First-principles data

Formula & Symmetry & Theory & Result \\
\hline
samarium orthotantalate (SmTaO4) & #13 & r²SCAN & average vibrational frequency of the samarium atoms 146 cm⁻¹; average vibrational frequency of the tantalum atoms 186 cm⁻¹; average vibrational frequency of the oxygen atoms 453 cm⁻¹ \\
Zr6N & #162 & r²SCAN & average vibrational frequency of the zirconium atoms 151 cm⁻¹; average vibrational frequency of the nitrogen atoms 455 cm⁻¹ \\